[revPBE] ZrSnS2TeSe, sheet: enthalpy of mixing from the two-dimensional end members ZrSnS₂Se₂ and ZrSnS₂Te₂ of the same structure type = 0.841 meV per atom
[DFT (PBEsol)] Sn₂Zr₂S₄Te₃Se, isolated sheet (remark: doubtful): enthalpy of mixing from the two-dimensional end members ZrSnS₂Se₂ and ZrSnS₂Te₂ of the same structure type = -4.243 meV per atom